DFT results

Compound	Space group	Theory	Remark	Alloy formation enthalpy from the P-43m parent compounds In4SbP3 and Ga4SbP3 [meV/atom]
In2Ga2SbP3	Cmm2	PW91	doubtful: it includes the strain energy of another functional's geometry	21.32